Crystal; Symmetry; Functional; Remark; Energy of mixing from TlF and InF in the P4/nmm structure [meV/atom]
In3TlF4; I4mm; HSE; doubtful: it includes the strain energy of another functional's geometry; -6.545